Calculated properties

SrLa2Bi9 (space group P4/mmm, No. 123), point defect Mg(Bi) (site 2 of 4), substitution level 1/18
functional: r2SCAN
substitutional energy: -0.2 eV

Cd3Zn5Te8 (space group Cm, No. 8), point defect Cl(Te) (site 6 of 8), substitution level 1/24
functional: HSE06
remark: doubtful
substitutional energy: 0.8 eV

Pt2Cu3Al4 (space group P2/m, No. 10), point defect Pd(Cu) (next to 5 Al, 2 Cu and 3 Pt), substitution level 1/12
functional: PBEsol
substitutional energy: -1.1 eV

HfB2 (space group P-3m1), Mg substituting for Hf, 1 in 18
functional: PBEsol
substitutional energy: 3.0 eV

LaScNiS3 (space group P21/m), Cl substituting for S (4-fold site), 1 in 12
functional: r2SCAN
substitutional energy: 0.5 eV

Ca6PdAu5 (space group C2/m), Zr substituting for Ca (next to 6 Au and 2 Pd), 1 in 18
functional: PET-MAD-S 1.6 (machine-learned potential)
substitutional energy: 0.5 eV

Mg2TiO4 (space group P4122), As substituting for Mg (6-fold site), 1 in 8
functional: vdW-DF
remark: doubtful: it includes the strain energy of another functional's geometry
substitutional energy: 6.7 eV

RbCaH2F (space group P4/mmm, No. 123), point defect Cs(Rb), substitution level 1/6
functional: vdW-DF3-opt2
substitutional energy: -0.1 eV

Y2BiTe (space group R-3m, No. 166), point defect Se(Te), substitution level 1/7
functional: HSE06
substitutional energy: -0.6 eV

TiTaSn4 (space group I4/mcm, No. 140), point defect Nb(Ti), substitution level 1/4
functional: r2SCAN
substitutional energy: 0.5 eV

BeHgS2 (space group P-4m2), Al substituting for Be, 1 in 8
functional: MACE-MPA-0+D3(BJ) (machine-learned potential)
substitutional energy: 0.0 eV

HfNi3Zn2 (space group P-3m1, No. 164), point defect In(Zn) (next to 3 Hf, 8 Ni and 3 Zn), substitution level 1/12
functional: MS-PBEl
remark: doubtful: it includes the strain energy of another functional's geometry
substitutional energy: 0.3 eV

Pb8S6SeTe (space group P2/m, No. 10), point defect Sn(Pb) (site 3 of 4), substitution level 1/16
functional: MACE-MPA-0 (machine-learned potential)
substitutional energy: 0.3 eV

TaNb2W4Mo (space group Pmmm), V substituting for Nb, 1 in 8
functional: PBEsol
substitutional energy: 0.1 eV

Ga5AlAsSb5 (space group P3m1, No. 156), point defect Cd(Ga) (site 2 of 5), substitution level 1/15
functional: GAM
substitutional energy: 0.8 eV

SiSTe (space group P-1), Pb substituting for Si, 1 in 12
functional: OFR2
remark: doubtful: it includes the strain energy of another functional's geometry
substitutional energy: 1.0 eV

MoIr3 (space group P63/mmc), Pb substituting for Mo, 1 in 6
functional: optB88-vdW
remark: doubtful: it includes the strain energy of another functional's geometry
substitutional energy: 3.0 eV

RhGeTe (space group Pbca, No. 61), point defect P(Te), substitution level 1/8
functional: r2SCAN+D3(BJ)-ATM+SOC
remark: doubtful
substitutional energy: 1.0 eV

Sc9In3N2 (space group P-3m1, No. 164), point defect Zn(In) (site 2 of 2), substitution level 1/6
functional: BEEF-vdW
substitutional energy: 0.5 eV

Nb3Au2 (space group I4/mmm, No. 139), point defect Ga(Au), substitution level 1/10
functional: r2SCAN+SOC
substitutional energy: 0.0 eV

YMn2Pd9 (space group P4/mmm, No. 123), point defect Li(Pd) (site 2 of 4), substitution level 1/18
functional: r2SCAN
remark: not the ground state
substitutional energy: -0.4 eV

Ag3VTe4 (space group P-43m, No. 215), point defect Bi(Te), substitution level 1/16
functional: AM05
remark: doubtful: it includes the strain energy of another functional's geometry
substitutional energy: 1.4 eV

rock-salt ZnO, point defect Zr(Zn), substitution level 1/27
functional: r2SCAN
remark: doubtful
substitutional energy: -1.5 eV

Ca2Pt3AlSi4 (space group C222), Ir substituting for Pt (4-fold site), 1 in 9
functional: PET-OMat-S (machine-learned potential)
substitutional energy: 0.4 eV